YFeCo (Imma, orthorhombic); DFT-r2SCAN; magnetic moment per atom: 1.04 μ_B/atom
Ta2MnFe3 (P63/mmc); DFT-r2SCAN; magnetic moment per atom: 0.34 μ_B/atom
CuCr2O4 (I41/amd), gap: own, wavelength: 248, period: 100, width: 30, height: 150; r2SCAN+U, with independent particles; thin-film refractive index (n) at λ = 248 nm: 2.61; extinction coefficient k of the film at 248 nm: 0.55
La2SBr2 (R-3m, rhombohedral); rev-vdW-DF2; magnetic moment per atom: 0.00 μ_B/atom
TiW3 (Fm-3m, cubic), (110) slab; DFT-r2SCAN; surface formation energy: 3.04 J m-2
ErNi3Al9 (R32), (11-26) surface, no spin; DFT-r2SCAN; surface formation energy: 1.81 J m-2
Cu3Co3Te2O12 (I2_13, cubic); r2SCAN+U; maximum local magnetic moment: 2.59 μ_B; saturation magnetisation μ_0M_s: 0.16 T; energy of the lowest non-ferromagnetic order relative to the ferromagnetic state: -9 meV per magnetic atom
HfSnO4 (Pmma), (201) surface; DFT-r2SCAN; surface formation energy: 1.45 J m-2
stannite-type Cu2HgSnS4; r2SCAN, with independent particles; extinction coefficient k of the film at 365 nm: 0.75; thin-film refractive index (n) at λ = 365 nm: 2.92
CaAlTaO5 (C2/c); BSE on r2SCAN; X-ray linear dichroism (XLD) at the oxygen K edge: 1.48 Mb; redshift of the first oxygen K-edge peak from the conduction band onset by the Bethe-Salpeter equation: 1.7 eV
K3VO4 (I-42m, tetragonal); DFT-r2SCAN; ion-clamped dielectric constant (r²SCAN): 2.48
Li5Cu(PO4)2 (Pm, monoclinic), temperature: 300; DFT-HSE06; largest principal value of the lattice thermal conductivity tensor at 300 K (HSE06, phonon BTE): 3.85 W/m-K; orientation-averaged phonon thermal conductivity at 300 K excluding phonon-isotope scattering (BTE with the HSE06 hybrid functional): 3.53 W/m-K; proportion of heat-carrying phonon scattering due to 4-phonon interactions at 300 K (Peierls-Boltzmann equation, HSE06 hybrid functional): 13.5 %; Λ50 at 300 K (phonon BTE, HSE06): 31.9 nm; lattice thermal conductivity along the a axis at 300 K from the Boltzmann transport equation with HSE06: 3.81 W/m-K; HSE06 phonon thermal conductivity in the b direction at 300 K from Boltzmann transport theory: 3.38 W/m-K